1. a-In-Zn-O (cation ratio In:Zn = 1:2), Zn atom (bonded to 4 O at 1.90 to 2.06 Å), defect-free, melt-quenched sample 6: r2SCAN with semicore states (remark: such values missed their lab check; a learned potential made the glass) zinc-67 quadrupolar coupling C_Q 28.6 MHz
2. a-In-Zn-O (cation ratio In:Zn = 5:1), Zn atom (bonded to 4 O at 1.89 to 2.12 Å), defect-free, melt-quenched sample 5: r2SCAN with semicore states (remark: such values missed their lab check; a learned potential made the glass; the sign means little, as η is near 1) zinc-67 quadrupolar coupling C_Q -16.0 MHz
3. amorphous In-Zn oxide (In:Zn = 1:5), Zn atom (bonded to 5 O; to 4 O without the defect; 3.72 Å from the defect) at an O vacancy holding one H (charge -1; as H on metal; the missing O was bonded to 2 In and 2 Zn; nearest metals Zn at 1.8 Å, In at 2.3 Å, In at 2.4 Å, Zn at 2.7 Å and Zn at 3.6 Å): HSE06 on r2SCAN geometries (remark: such values missed their lab check; a learned potential made the glass; it may ionize in a larger cell; metals trap two of the electrons, and in HSE06 such forms are almost never as stable as charge +1) zinc-67 quadrupolar coupling C_Q 10.7 MHz
4. amorphous In-Ga-Zn oxide (In:Ga:Zn = 5:1:6), Zn atom (bonded to 5 O at 2.02 to 2.13 Å), defect-free, quenched sample 7: LAK on r2SCAN geometries (remark: such values missed their lab check; a learned potential made the glass) zinc-67 quadrupolar coupling C_Q 23.8 MHz